First-principles data

Calculations on K₂PdS₂ (Cmc2₁) with MS-B86bl (remark: doubtful) yield an orientationally averaged effective hole mass (harmonic average) of 1.600 m₀.
Calculations on ScInN2 (Pmmn) with PET-OMAD-S (machine-learned potential) yield a formation energy from the elements of -0.94 eV atom⁻¹.
With r²SCAN, we obtain for BeMgZn₂S₄ (P4̄2m) a theoretical density of 3.210 g cm⁻³, a ⟨dNN⟩ of 2.232 Å, a length of lattice vector a of 5.361 Å, a lattice constant c of 5.261 Å, a Zn–neighbour distance averaged over the 4 closest atoms of 2.341 Å and a Mg–neighbour distance averaged over the 4 closest atoms of 2.409 Å.
Calculations on Sc3Ru2Au (P4/mmm) with vdW-DF3-opt1 yield a computed bandgap of 0.00 eV.
Calculations on Sc₂ZnAl₃ (R3̄m) (+1.5% biaxial (0001) strain at constant perpendicular cell length) with r²SCAN yield a lowest q = 0 optical phonon frequency ν_opt (minus sign if imaginary) of 117.8 cm-1.
With B1WC, we obtain for NaAlS2 (R-3m) a computed bandgap of 2.03 eV.
With HSE, we obtain for ordered PbS₀.₆Se₀.₄ (C2/m) a computed smallest valence-to-conduction band gap at the same k-point of 0.840 eV.
Calculations on TaZr₃CN₃ (P4mm) with PET-OMat-S (machine-learned potential) (remark: without LO-TO splitting) yield a highest optical phonon frequency at Γ of 594 cm-1.
Calculations on InAl₃SbAs₃ (Pm) with AFQMC yield a cohesive energy of the solid of 3.586 eV atom⁻¹.
Calculations on Au₂CrO₂ (P3̄m1) (biaxially strained by -0.5% in the (0001) plane) with HSE (remark: doubtful: the k-mesh, or the interpolation on it, may be too coarse) yield a magnetization M of 0.59 Bohr magnetons per atom.
Calculations on NaCu₂ (Fd3̄m) with GGA-PBEsol yield a computed bandgap of 0.00 eV.
Calculations on Cs₂LiSb (F4̄3m) with MVS yield an orientationally averaged effective hole mass (harmonic average) of 0.907 m₀.